Rh_Si in PtSi(011) (Si termination, depth 5.1 Å), c > a > b cell setting
functional: BEEF-vdW on rescaled rev-vdW-DF2 geometries
remark: the same calculation in rev-vdW-DF2 missed its lab check on pure metals
E_f(Rh_Si) with respect to solid Rh and Si: 1.42 eV

4H-SiC (P63mc) with Tl on 1.56% of the Si sites (7.6×10²⁰ cm⁻³), periodic array of neutral dopants, site beside 4 C (hexagonal), at the undoped r2SCAN lattice, site symmetry 3m, no spin-orbit coupling
functional: LAK on r2SCAN geometries
remark: not checked against measurements; another form is close in energy, and other methods may prefer it
conduction-band shift ΔEc relative to the undoped crystal, aligned at the host cores: 0.058 eV
spectral weight PKm(k) of the conduction band edge state: 97 %
Tl character at the bottom of the conduction band: 0.8 %
conduction band edge spin splitting (minority minus majority): 0.004 eV

an antiparallel bilayer of CdCl2 on ZrSe2 in AbC BaC stacking, sites lettered from the bottom, anions in capitals, strained to a common lattice
functional: r2SCAN+rVV10
remark: not checked against measurements
relative stacking energy (AbC AcB set to zero): 9.03 meV per unit cell
interlayer gap Δz between the interfacial atomic planes: 3.143 Å
potential step (top vacuum minus bottom vacuum): 39.9 mV
in-plane rigid-layer mode frequency: 13.3 cm^-1
rigid-layer breathing mode frequency: 30.5 cm^-1
sheet density of electrons donated by the lower layer to the upper layer: -0.92 ×10¹² cm⁻²

SiGe (F-43m) with V on 3.12% of the Ge sites (7.3×10²⁰ cm⁻³), ordered alloy, periodic array of neutral dopants, at the undoped r2SCAN lattice, no spin-orbit coupling
functional: TASK on r2SCAN geometries
remark: not checked against measurements
magnetic moment per impurity atom: 2.78 μ_B
local magnetization on V: 2.32 μ_B
magnetic moment μNN on the neighbors of V: -0.18 μ_B

H interstitial in amorphous In-Si-O (In:Si = 14:1)
functional: HSE06 (relaxed in HSE06)
remark: a learned potential made the glass; not checked against measurements; the RPA puts such levels lower in energy; some of its traps are shallow in r2SCAN, and may ionise in a larger cell
σ of ε(+1/-1) over sites: 0.23 eV
transition energy E(+1/-1), standard deviation over sites, after any downhill jump in each charge state: 0.23 eV

perovskite (SrTiO3)_8 containing 1 Sr-site Na and 1 Ti-site Ta, single SQS, zero stress, space group Cm, pseudocubic a ≤ b ≤ c
functional: r2SCAN+rVV10
remark: not checked against measurements; the cell is polar, so this may be a frozen ferroelectric's response; omits the quantum motion that keeps real SrTiO3 non-polar; includes local shifts around the defects
polarization P from ionic displacements and formal charges: 13.3 μC/cm2

RhSi (rhodium silicide) (space group Pnma, No. 62), C in an interstitial position, another low-energy site, C coordinated by 3 Si and 2 Rh, 1.43 Å from the closest ideal Rh lattice site
functional: PBEsol on rescaled r2SCAN geometries
remark: not checked against measurements
energy relative to r2SCAN's most stable site (C next to 3 Si and 2 Rh, host Si displaced off the lattice sites), without zero-point energy: 0.11 eV

B4 C1 (space group Cm, No. 8), Au in an interstitial position
functional: DFT-HSE06
remark: this charge state isn't settled
nearest-neighbour distance dNN of Au (neighbour: B), charge +1: 2.00 Å
nearest-neighbour distance dNN of Au (neighbour: B), charge -3: 1.92 Å

corundum (Al2O3), Ta in an interstitial position, spin magnetic moments of 1 and 0 μB in charge states +4 and +3, respectively
functional: HISS
remark: the same atoms are lower as another defect; a lower electronic state was found; an unsure charge correction; one vibration describes it poorly; such barriers missed their lab check, and real ones can be far lower
Marcus activation energy for electron capture by the defect in charge state +4: 1.10 eV
ΔEb for h⁺ capture (Marcus), initial charge state +3: 0.63 eV

reaction Ni(tmeda)Cl* + Al(CH3)2Cl2* → Ni(tmeda)(CH3)Cl* + Al(CH3)Cl2* on Al-terminated Ni2Al3(10-11), tmeda: tetramethylethylenediamine
functional: RPBE//rev-vdW-DF2
remark: this method puts whole depositions too far uphill; a bond is so stretched that an adsorbate may be little more than its pieces
ΔrE for separately adsorbed species: 0.33 eV

interstitial H near the interface of amorphous Al2O3 on ZnO(11-20), 2.3 Å into ZnO from interface 1, bonded to 1 O in charge state +1 and to 2 Zn in charge state -1
functional: DFT-r2SCAN
remark: one site in one model; the same calculation in HSE06 missed its lab check
U_eff (q = 0): -3.34 eV

activated complex in the gas-phase protolytic reaction between WBr5 and HI that yields WBr4I and HBr, doublet reaction channel
functional: ωB97X-D3(BJ)
breaking tungsten–bromine bond distance: 2.65 Å
bond order (Mayer) of the W–Br bond undergoing cleavage: 0.66
breaking hydrogen–iodine bond distance: 1.84 Å
bond order (Mayer) of the H–I bond undergoing cleavage: 0.54
bond-forming W···I distance: 2.84 Å
Mayer bond order (MBO) of the W–I bond being formed: 0.66

Ru(0001), with a quarter layer of O in hcp hollows (2×2), recoil ejection of Ru from the surface, Ru kicked along the outward surface normal, bonded to the surface by 10 Ru-Ru and 1 Ru-O bonds, 1.14 Å beneath the topmost atom, 1.01 nm² supercell, T = 0 K
functional: PBEsol on r2SCAN geometries
remark: the same calculation in r2SCAN missed its lab check on differences between elements' cohesive energies
vertical dissociation energy for removing a neutral ruthenium atom at fixed geometry: 10.26 eV

gaseous C2F5CN, name: pentafluoropropionitrile
functional: G0W0@ωB97X-D3(BJ)//ωB97X-D3(BJ)
binding energy of occupied level 1 counted down from the HOMO, degenerate levels counted once: 14.1 eV
binding energy of occupied level 2 counted down from the HOMO, degenerate levels counted once: 14.2 eV
binding energy of occupied level 3 counted down from the HOMO, degenerate levels counted once: 14.5 eV
binding energy of occupied level 4 counted down from the HOMO, degenerate levels counted once: 15.1 eV
binding energy of occupied level 5 counted down from the HOMO, degenerate levels counted once: 16.5 eV
binding energy of occupied level 6 counted down from the HOMO, degenerate levels counted once: 17.1 eV

Mg3CdTe4 (magnesium cadmium telluride) (space group P-43m, No. 215), H in an interstitial position, atomically ordered alloy, each species in equilibrium with its pure elemental phase
functional: DFT-HSE06
remark: a lower state may be missing; not checked against measurements
ΔHf (EF = E_VBM + Eg/2): 1.32 eV
lowest-formation-energy charge state at midgap: 1 e
formation energy in the +1 charge state with the Fermi level at the valence band maximum: -0.06 eV
formation energy in the -1 charge state with the Fermi level at the valence band maximum: 2.83 eV

GaN(10-10) with one NH2 on each surface Ga atom and one H on each surface N atom, surface N atom (bonded to 3 H and Ga; donating an H bond to N, donating an H bond to O; 0.1 Å above the adsorbate-free surface's top heavy atom) beside reacted acetylacetone (enol) (split into C5H7O2 (with no bond to the surface) and H (on N)), surface coverage 1.01 nm⁻²
functional: PBEsol ΔSCF on r2SCAN+rVV10 geometries
remark: its lab check passed, but had no case like this; other products may be lower
N 1s core ionization energy (relative to the vacuum level of the surface with no adsorbate, calibrated using one experimental peak): 403.97 eV
N 1s relative binding energy (substrate line set to zero): 2.73 eV